Calculated properties

crystal; symmetry; theory; aggregate shear-wave velocity VS [km s⁻¹]; θD^el [K]
Ga3P2As; Pmn2_1; GGA-PBEsol; 3.295; 395.0